Formula & Space group & Theory & Result \\
\hline
AgIn2AlF6 & No. 225 & GGA-PBEsol & CBM effective mass 0.51 m_0 \\
ScAg2Ga2 & I4/mmm & HSE & calculated band gap 0.00 eV \\